Simulation summary

formula	symmetry	case	experiment	method	remark	result
Ga₂Al₄As₅Sb	No. 146	Zn on the Ga site (next to 4 As), 1/8 substitution	-	r2SCAN+rVV10	-	substitution energy 0.8 eV
Ti2Ni2Zn3	R-3m	-	-	DFT (r2SCAN)	-	formation energy -0.3 eV/atom
In₂Ga₂STe₅(010) surface	No. 8	6.2-Å-thick slab	-	hybrid DFT (HSE06)	doubtful: the cells may differ in a second way, such as a distortion that only some of them made, so their differences needn't come from the stated change	surface energy 0.3 J/m2
LaNiO6At	P312	neutral Ar interstitial, 27-atom cell, from the pure elements	-	hybrid DFT (HSE06)	doubtful: it includes the strain energy of another functional's geometry	formation energy 3.6 eV
Ti6CuAl	P-6m2	neutral Ti interstitial, 24-atom cell, from the pure elements	-	hybrid DFT (HSE06)	doubtful: it includes the strain energy of another functional's geometry	formation energy 2.1 eV
vanadium tin oxide (VSnO₄)	No. 109	(110) surface plane, 13.9-Å-thick slab	-	BEEF-vdW	doubtful: it includes the strain energy of another functional's geometry	surface energy 0.7 J/m2
calcium tin selenide (CaSn₄Se₆)	-	(100) film, approximately 9 Å thick, indexed in the unit cell of the ordered structure	-	HSEsol	-	density of states within about 0.2 eV of the Fermi level 0.287 states/eV per atom
Ti-Ru-Rh-Al compound TiRuRhAl	No. 216	(110) surface plane, 4.3-Å-thick slab	-	WC	doubtful: it includes the strain energy of another functional's geometry	surface energy 2.5 J/m2
Ni₅GeSi	No. 123	Ga on the Ge site, 1/4 substitution	-	MACE-MPA-0 (machine-learned potential)	-	substitution energy -0.1 eV
Th-Pt-Al compound ThPtAl	No. 157	neutral Pt vacancy (9-fold site), 54-atom cell, μi = μi(pure element)	-	DFT (r2SCAN)	-	formation energy 3.5 eV
indium phosphide (InP)	No. 136	(100) surface plane, 10.8-Å-thick slab	InP (F-43m): electron affinity = 4.3 eV ((100) face, cleaned and annealed surface, UV photoemission)	DFT-PBEsol	-	electron affinity 4.1 eV
RhZnSb	F-43m	neutral Sb vacancy, 24-atom cell	-	HISS	-	density of states within about 0.4 eV of the Fermi level 0.392 states/eV per atom